compound & symmetry & method & result \\
\hline
Co(NO₃)₂·2H₂O & #14 & r2SCAN+U+rVV10 & energy above hull 0.0 meV/atom; density 2.60 g/cm³ \\
ZnCu₂SiSe₂S₂ & #5 & r2SCAN & band centre from the valence band top (filled shells, Se 4p) -3.83 eV; electrons per atom (filled shells, S 3p) 4.9; band centre from the valence band top (filled shells, S 3p) -4.52 eV \\
Rh₆NiCr₂ & #69 & r2SCAN & states at the Fermi level 0.91 per eV per atom \\
NiMg₂P & #38 & r2SCAN & nearest neighbours (Ni–P) 2.16 Å; nearest neighbours (Mg–P) 2.70 Å \\
Cs4(O2)6Br & Im-3 & r2SCAN & net moment 0.18 μB/atom \\
SnSbAsSe & #160 & r2SCAN+rVV10 & distance to the next valence band 0.29 eV \\
Pu₂AgRbS₄ & #63 & r2SCAN+rVV10 & band centre from the valence band top (filled shells, Pu 5f) -1.18 eV; electrons per atom (filled shells, S 3p) 4.7; band centre from the valence band top (filled shells, S 3p) -3.43 eV \\
SnHg₂Rb₂I₄ & #139 & r2SCAN+rVV10 & interband onset 0.47 eV; sunlight absorbed by an opaque piece 69 %; daylight through a 10 nm film 68 %; width of hyperbolic range 0.70 eV; mean interband ε2 from 800 to 2500 nm 9.8 \\
Cs₃SrAs₂O₈ & #12 & r2SCAN shifted to the HSE06 gap & refractive index at long wavelengths 1.82; electronic permittivity 3.31; refractive index at 589 nm 2.47; birefringence at long wavelengths 0.384; birefringence at 589 nm 1.798; onset of direct absorption at 1 per μm 2.20 eV \\
Ca₄Al₂(CO₃)(OH)₁₂·5H₂O & #1 & r2SCAN+rVV10 shifted to the HSE06 gap & refractive index at 589 nm (at 37° from b) 1.56; refractive index at 589 nm (at 46° from c) 1.58; refractive index at 589 nm (at 20° from a) 1.58 \\
Cd₄TeSeS₂ & #121 & r2SCAN+rVV10 & mean Bader basin volume (Cd) 21.9 Å³; mean Bader basin volume (Te) 42.2 Å³; mean Bader basin volume (Se) 34.1 Å³; mean Bader basin volume (S) 30.4 Å³ \\
Mo₆Nb₂Ti & #2 & r2SCAN & elastic constant (C24) 1.7 GPa; elastic constant (C25) -19.1 GPa; elastic constant (C26) 13.0 GPa; elastic constant (C34) 0.3 GPa; elastic constant (C35) 20.9 GPa; elastic constant (C36) -12.5 GPa \\
ZrCu₂Ba₂S₅ & #12 & r2SCAN shifted to the HSE06 gap & refractive index at long wavelengths 2.70; electronic permittivity 7.28; refractive index at 589 nm 2.93; birefringence at long wavelengths 0.291; birefringence at 589 nm 0.543; onset of direct absorption at 1 per μm 1.25 eV \\
Ru₂VP & #63 & r2SCAN & field gradient Vzz (V) -0.55 ×10²¹ V/m²; field gradient's asymmetry (V) 0.37; quadrupole coupling size (V) 0.688 MHz; highest NQR line (V) 0.145 MHz; field gradient Vzz (Ru) 4.69 ×10²¹ V/m²; field gradient's asymmetry (Ru) 0.45 \\
Ti₃ON & #161 & r2SCAN & shear modulus 125 GPa; Young's modulus 318 GPa; Poisson ratio 0.27; density 5.19 g/cm³; hydrostatic bulk modulus 229 GPa; universal anisotropy index 0.12 \\
Sn₂Ni₂ScLa & #164 & r2SCAN & interband ε2 (0.5 eV) 25; interband ε2 (0.75 eV) 26; interband ε2 (1 eV) 19; interband ε2 (1.25 eV) 13; interband ε2 (1.5 eV) 18; interband ε2 (2 eV) 12 \\